crystal; space group; theory; result
orthorhombic YSc5Pt6; No. 65; r2SCAN; "unscreened free-carrier plasma energy ħω_p 6.49 eV; lowest of the three principal unscreened plasma energies 6.36 eV; position of the lowest plasmon resonance 12.01 eV; plasmonic figure of merit −ε′/ε″ at 633 nm 0.72; solar-weighted absorptance of an optically thick sample 35 %; daylight transmission at 10 nm thickness 51 %"
trigonal Ca3Au2As; No. 164; r2SCAN; "unscreened free-carrier plasma energy ħω_p 3.81 eV; lowest of the three principal unscreened plasma energies 3.63 eV; position of the lowest plasmon resonance 11.47 eV; solar-weighted absorptance of an optically thick sample 47 %; daylight transmission at 10 nm thickness 26 %; spectral width of the hyperbolic regime 0.00 eV"
hexagonal Ca3Pt2In3; No. 189; r2SCAN; "unscreened free-carrier plasma energy ħω_p 4.44 eV; lowest of the three principal unscreened plasma energies 3.97 eV; position of the lowest plasmon resonance 11.70 eV; plasmonic figure of merit −ε′/ε″ at 633 nm 0.90; solar-weighted absorptance of an optically thick sample 31 %; daylight transmission at 10 nm thickness 39 %"
monoclinic Y2IrGa3; No. 8; r2SCAN; "unscreened free-carrier plasma energy ħω_p 3.86 eV; lowest of the three principal unscreened plasma energies 3.26 eV; position of the lowest plasmon resonance 14.67 eV; plasmonic figure of merit −ε′/ε″ at 633 nm 0.01; solar-weighted absorptance of an optically thick sample 44 %; daylight transmission at 10 nm thickness 27 %"
orthorhombic Y6Ru2Cu; No. 71; r2SCAN; "unscreened free-carrier plasma energy ħω_p 1.63 eV; lowest of the three principal unscreened plasma energies 1.38 eV; position of the lowest plasmon resonance 11.21 eV; plasmonic figure of merit −ε′/ε″ at 633 nm 0.01; solar-weighted absorptance of an optically thick sample 42 %; daylight transmission at 10 nm thickness 21 %"
cubic ordered Hf0.75Ti0.25N; No. 221; r2SCAN; "unscreened free-carrier plasma energy ħω_p 7.48 eV; lowest of the three principal unscreened plasma energies 7.14 eV; position of the lowest plasmon resonance 3.14 eV; energy width of the transparent range above the plasmon 0.00 eV; plasmonic figure of merit −ε′/ε″ at 633 nm 5.0; solar-weighted absorptance of an optically thick sample 14 %"
tetragonal La2Ni4AlGe3; No. 115; r2SCAN; "unscreened free-carrier plasma energy ħω_p 3.90 eV; lowest of the three principal unscreened plasma energies 2.64 eV; position of the lowest plasmon resonance 15.01 eV; plasmonic figure of merit −ε′/ε″ at 633 nm 0.11; solar-weighted absorptance of an optically thick sample 43 %; daylight transmission at 10 nm thickness 34 %"
Er2AlSi2; Immm; r2SCAN; "unscreened free-carrier plasma energy ħω_p 4.22 eV; lowest of the three principal unscreened plasma energies 3.22 eV; position of the lowest plasmon resonance 15.68 eV; solar-weighted absorptance of an optically thick sample 48 %; daylight transmission at 10 nm thickness 22 %; spectral width of the hyperbolic regime 0.00 eV"